First-principles data

| Formula | Space group | Case | Method | Result | expt. |
|---|---|---|---|---|---|
| LiF2H | R-3m, No. 166 | -2% isotropic strain within the (0001) plane | PBE | min. optical phonon freq. at Γ (imag. as negative) 156.0 cm^-1; mean clamped-ion dielectric constant 1.923; long-wavelength refractive index n_∞ averaged over polarisation directions 1.387; refractive index difference n_e − n_o 0.106 | unstrained LiF2H (R-3m): refractive index = 1.319 (at 589 nm, middle principal value) |
| ordered HgS0.5Se0.5 | P-4m2, No. 115 | - | PBEsol+D3 | min. optical phonon freq. at Γ (imag. as negative) 19.59 cm^-1 | - |
| AlGaBAs3 | P3m1, No. 156 | +1.6% isotropic strain within the (0001) plane | SevenNet-0 (machine-learned potential) | min. optical phonon freq. at Γ (imag. as negative) 61.78 cm^-1 | - |
| GeSi5 | P3m1, No. 156 | +0.75% isotropic strain within the (0001) plane | GFN1-xTB (tight binding) | min. optical phonon freq. at Γ (imag. as negative) 73.28 cm^-1 | - |
| Cs2Ag2TiSe4 | P42/mcm | on the lattice of Cs2Ag2TiS4 | PBEsol | min. optical phonon freq. at Γ (imag. as negative) 38.64 cm^-1; mean clamped-ion dielectric constant 6.258; long-wavelength refractive index n_∞ averaged over polarisation directions 2.502 | - |
| Al2PAs | R3m | -1.2% biaxial strain in the (0001) plane | PET-MAD-S 1.6 (machine-learned potential) | min. optical phonon freq. at Γ (imag. as negative) 89.52 cm^-1 | - |
| tungsten disulphide | - | 2D form, uniaxial ε = +1% along the shortest lattice translation | MACE-MPA-0 (machine-learned potential) | min. optical phonon freq. at Γ (imag. as negative) 260.1 cm^-1 | - |
| ZrHf2S6 | C2/m, No. 12 | -4.5% isotropic strain within the (001) plane | PBE+D3(BJ) | min. optical phonon freq. at Γ (imag. as negative) 54.51 cm^-1 | - |
| yttrium scandate | P3m1, No. 156 | - | PBEsol | min. optical phonon freq. at Γ (imag. as negative) 158.2 cm^-1; mean clamped-ion dielectric constant 4.831; long-wavelength refractive index n_∞ averaged over polarisation directions 2.198; refractive index difference n_e − n_o -0.066 | - |
| TaBGe2 | R3m, No. 160 | - | PET-OMat-S (machine-learned potential) | min. optical phonon freq. at Γ (imag. as negative) 91.69 cm^-1 | - |
| tetragonal hafnium dioxide | - | uniaxial strain ∥ [001]: -1% | PBEsol | min. optical phonon freq. at Γ (imag. as negative) 105.6 cm^-1 | - |
| Cu4ScGa3O8 | P-3m1 | - | SevenNet-l3i5 (machine-learned potential) | min. optical phonon freq. at Γ (imag. as negative) 30.71 cm^-1 | - |
| ordered Ga0.5Al0.5P0.25Sb0.75 | Pm, No. 6 | - | r²SCAN | min. optical phonon freq. at Γ (imag. as negative) 47.45 cm^-1 | - |
| SnHfO4 | Cmmm, No. 65 | - | LDA | min. optical phonon freq. at Γ (imag. as negative) 101.2 cm^-1 | - |
| InAgLi4Si2 | R-3m, No. 166 | - | PET-OMat-S (machine-learned potential) | min. optical phonon freq. at Γ (imag. as negative) 47.73 cm^-1 | - |
| ferroelectric LN | - | -1% isotropic strain within the (10-10) plane | PBEsol | min. optical phonon freq. at Γ (imag. as negative) 149.0 cm^-1; mean clamped-ion dielectric constant 5.527; long-wavelength refractive index n_∞ averaged over polarisation directions 2.351 | unstrained LiNbO3 (R3c): electronic permittivity = 4.5 (single crystal, at 1060 nm, square of refractive index at 1.06 um), refractive index = 2.15 (at 1300 nm) |
| AlN | Fm-3m | -3% biaxial strain in the (001) plane, other dimensions held | PET-MAD-S 1.6+D3(BJ) (machine-learned potential) | min. optical phonon freq. at Γ (imag. as negative) 455.7 cm^-1 | - |
| ordered Ge0.25Si0.75 | R3m, No. 160 | +3% equibiaxial strain in (0001), other strain components zero | PET-OMat-S (machine-learned potential) | min. optical phonon freq. at Γ (imag. as negative) 100.1 cm^-1 | - |
| Pd2Au3Cu2Si3 | P2/m | - | PET-OMat-S (machine-learned potential) | min. optical phonon freq. at Γ (imag. as negative) 43.07 cm^-1 | - |
| titanium orthosilicate | F-43m, No. 216 | at 6 gigapascals | PBEsol | min. optical phonon freq. at Γ (imag. as negative) -135.1 cm^-1; mean clamped-ion dielectric constant 2.569; long-wavelength refractive index n_∞ averaged over polarisation directions 1.603; refractive index difference n_e − n_o 0.000 | - |
| BiSbSeTe2 | R3m, No. 160 | - | PBE+D3(BJ) | min. optical phonon freq. at Γ (imag. as negative) 44.58 cm^-1 | - |
| ordered Si0.5Ge0.25Sn0.25 | P3m1, No. 156 | - | GFN1-xTB (tight binding) | min. optical phonon freq. at Γ (imag. as negative) 42.11 cm^-1 | - |
| Ca3AsSb | Pm-3m, No. 221 | uniaxial strain ∥ [110]: +2.4% | vdW-DF-C09 | min. optical phonon freq. at Γ (imag. as negative) -64.82 cm^-1 | - |
| B2NP | P-3m1, No. 164 | - | rVV10 | min. optical phonon freq. at Γ (imag. as negative) -671.7 cm^-1 | - |